With DD-r2SCAN, we obtain for Ge on Hf's site in HfZrO4 (Pc) (net spin 0 μB at charge 0 and 1 μB at charge -1) (remark: one charge is never the lowest (negative U); such values missed their lab check) a vertical photoionization energy (electron release from charge -1) of 3.75 eV.